MgZn₃Se₄ (P-43m), Ta dopant on a Mg site, chemically ordered alloy / HSE06 hybrid DFT / shortest Ta–Se separation, defect charge +3: 2.42 Å / tantalum displacement from the lattice site in the +3 charge state: 0.02 Å / shortest Ta–Se separation, defect charge +2: 2.46 Å / tantalum displacement from the lattice site in the +2 charge state: 0.01 Å / shortest Ta–Se separation, defect charge +1: 2.52 Å / tantalum displacement from the lattice site in the +1 charge state: 0.00 Å